Calculated properties

monoclinic K₂Y₄Cu₄Se₉ (potassium yttrium copper selenide) [C2/m], neutral selenium vacancy defect (site 2 of 5), 38-atom host supercell
functional: r²SCAN
remark: doubtful: the result may have an error that comes from the set-up or the analysis
average outward displacement of the defect's nearest neighbors: -0.837 Å

monoclinic HfTiZr₄N₂ (hafnium titanium zirconium nitride) [C2/m]
functional: SevenNet-l3i5 (machine-learned potential)
mixing energy relative to HfZr₂N and TiZr₂N in the Immm structure: 9.676 meV/atom

orthorhombic SrSiO₃ [Pna2₁], (010) slab, 16.9 Å thick film
functional: optB86b-vdW
valence band maximum below the vacuum level: 5.62 eV

monoclinic Ti-Ag-Al-Fe compound Ti₄Ag₂Al₉Fe [Cm], dopants far apart
functional: r²SCAN
minimum distance between the two iron atoms: 4.846 Å

monoclinic Zr-Co-Ni compound Zr₃Co₈Ni [Cm], neutral cobalt vacancy defect (site 2 of 4), relative to the pure elements, supercell of 36 atoms
functional: HSE
remark: doubtful: it includes the strain energy of another functional's geometry
formation energy: 1.84 eV

eulytine (Bi₄Si₃O₁₂), silver substituting for silicon, 1 in every 6 substituted
functional: r²SCAN
average distance from the dopant site to its 4 nearest neighbors: 1.994 Å
lattice volume change on a per-atom basis: 0.155 %

hexagonal Ti-Co-Ga compound Ti₃Co₂Ga₃ [P6̄2m], (101̄0) slab, 5.7 Å thick film
functional: PBEsol+DMFT
maximum dynamically screened moment of a d shell in the paramagnetic state: 0.139 μB
max. instantaneous d moment: 1.640 μB
quasiparticle mass renormalisation: 1.200

cubic Mn-Al compound MnAl [Pm3̄m]
functional: PBEsol+DMFT
maximum dynamically screened moment of a d shell in the paramagnetic state: 2.466 μB
max. instantaneous d moment: 2.900 μB

rhombohedral Ba-Pt-Ga compound Ba₂PtGa [R3m], (112̄0) slab, 9.0 Å thick film
functional: r²SCAN
γ_surf: 0.48 J/m²

tetragonal ordered CdS₀.₈Se₀.₂ [I4̄]
functional: GGA-PBEsol
mh* (harmonic average over directions): 0.243 m₀

orthorhombic Fe-Ru-Co-Ni compound Fe₃RuCo₂Ni₂ [Fmm2]
functional: BEEF-vdW
magnetic moment: 1.34 μB/atom

tetragonal InGa₄As₂Sb₃ [I4̄m2], (100) slab, 8.5 Å thick film
functional: HISS
calculated smallest direct gap: 1.107 eV

2H-CuAlO2 [P63/mmc], Na substituting for Cu, 12.5% Na
functional: r²SCAN
calculated widest band gap in the vicinity of the Fermi level: 2.036 eV
calculated energy separation between the highest filled and lowest empty states: 2.036 eV

Pt4Ni3Ga [I4/mmm], (100) surface, 3.8 Å film
functional: HSE
remark: doubtful: the cells may be in different spin or electronic states, so their differences needn't come from the stated change
density of states within about 0.2 eV of the Fermi energy: 0.271 states/eV per atom
spin polarization near EF: -24.56 %
maximum atom-resolved spin moment: 1.389 μB

rhombohedral In₄Ga₂AlAs₇ (indium gallium aluminum arsenide) [R3m], neutral aluminum-on-gallium antisite defect (site 1 of 2), 56-atom host supercell
functional: HSE
calculated widest band gap in the vicinity of the Fermi level: 0.579 eV
calculated energy separation between the highest filled and lowest empty states: 0.579 eV

Y3Cu2In3 [P-62m]
functional: r²SCAN
density of states within about 0.2 eV of the Fermi energy: 0.537 states/eV per atom

tetragonal Pt-Au-Cu compound Pt₄AuCu [P4/mmm], neutral gold-on-platinum antisite defect (next to 4 Cu and 8 Pt), relative to the pure elements, supercell of 24 atoms
functional: HSE
remark: doubtful: it includes the strain energy of another functional's geometry
formation energy: 0.11 eV

tetragonal Ba₂Ir₂SnSi (barium iridium tin silicide) [P4mm], neutral silicon vacancy defect, relative to the pure elements, supercell of 24 atoms
functional: r²SCAN
remark: doubtful: it includes the strain energy of another functional's geometry
formation energy: 3.84 eV

fluorite AmO₂
functional: DFT-LDA
remark: doubtful
density of states within about 0.4 eV of the Fermi energy: 0.971 states/eV per atom
spin polarization near EF: 100 %

tetragonal ordered Hg₀.₆Zn₀.₄Te [I4̄m2]
functional: HISS
CBM effective mass: 0.06 m₀

hexagonal La₃AgSiSe₇ [P6₃], antimony substituting for selenium (site 1 of 3), 1 in every 28 substituted
functional: HSE
calculated widest band gap in the vicinity of the Fermi level: 1.260 eV
calculated energy separation between the highest filled and lowest empty states: 0.744 eV
total spin moment per cell: 1 μB
maximum atom-resolved spin moment: 0.434 μB

tetragonal Ba-Mg-Ag compound BaMgAg [I4/mmm], (100) slab, 9.4 Å thick film
functional: DFT-LDA
remark: doubtful: it includes the strain energy of another functional's geometry
γ_surf: 0.64 J/m²

Ti3Co2 [P4/mmm]
functional: r2SCAN+rVV10
magnetic moment: 0.31 μB/atom

Mg2Cd2Te3Se [C2]
functional: r²SCAN
transverse acoustic velocity vT in polycrystalline form: 1.753 km/s
Debye temperature from elastic wave velocities: 183.5 K

NbO₂I, bromine substituting for iodine in a sheet, x_Br = 25%
functional: MGGAC
remark: doubtful
valence band maximum below the vacuum level: 6.63 eV

hexagonal Mg-Y-Al compound MgYAl [P6₃/mmc]
functional: HSEsol
calculated VBM–CBM gap: 0.00 eV

rhombohedral Ti₅C₄O [R3̄m], chlorine substituting for carbon (site 1 of 2), 1 in every 16 substituted
functional: HSE
ΔE_sub: 1.53 eV

Ag2Au6Sn [Immm]
functional: HSE
V/N: 18.2 Å3/atom

monoclinic Co₂NiPtB₄ (cobalt nickel platinum boride) [Cm]
functional: r²SCAN
V/N: 8.5 Å3/atom

trigonal CrMoCN [P3m1], (112̄0) slab, 7.0 Å thick film
functional: MACE-MPA-0 (machine-learned potential)
γ_surf: 2.31 J/m²

SnGe3C2 [P3m1], (11-20) surface, 3.6 Å film
functional: r²SCAN
calculated VBM–CBM gap: 0.34 eV

cubic V-W compound V₂W [Fd3̄m], molybdenum substituting for vanadium, 1 in every 16 substituted
functional: GGA-PBEsol
ΔE_sub: 0.52 eV